First-principles data

With HSE06, we obtain for Ni5SnAs2 [Immm] a calculated E<sub>gap</sub> of 0.0 eV.
Calculations on Fr<sub>2</sub>YbAgCl<sub>6</sub> [No. 225] with r²SCAN+rVV10 yield a calculated E<sub>gap</sub> of 0.2 eV.
With HSE06, we obtain for Ca<sub>3</sub>ScRhO<sub>6</sub> [No. 167] a calculated E<sub>gap</sub> of 4.3 eV.
Calculations on BiS [No. 8] with HSE06 yield a calculated E<sub>gap</sub> of 0.0 eV.